HfZr3N4 (space group P-6m2) by SCAN (remark: doubtful: the k-mesh, or the interpolation on it, may be too coarse) => density of states within about 0.2 eV of the Fermi energy 0.260 states/eV per atom